{"compound": "Ba3SiO5 (tribarium silicate)", "space_group": "No. 140", "method": "first-order quasi-harmonic phonons in HSE06 (with r2SCAN's k-mesh correction)", "absolute ratio of negative- to positive-Grüneisen mode contributions to thermal expansion at 300 K (HSE06) [%]": 0.00}
{"compound": "NaCuO2 (sodium cuprate(III))", "space_group": "No. 12", "method": "first-order quasi-harmonic phonons in HSE06 (with r2SCAN's k-mesh correction)", "absolute ratio of negative- to positive-Grüneisen mode contributions to thermal expansion at 300 K (HSE06) [%]": 0.00, "HSE06 a-axis CTE at 300 K [ppm/°C]": 35.8, "HSE06 α_b at 300 K [ppm/°C]": 2.5, "thermal expansion coefficient along the c axis at 300 K (HSE06) [ppm/°C]": 33.5, "CLTE in the direction of lowest expansion (HSE06, 300 K) [ppm/°C]": 2.5, "highest linear CTE in any direction at 300 K from HSE06 [ppm/°C]": 40.8}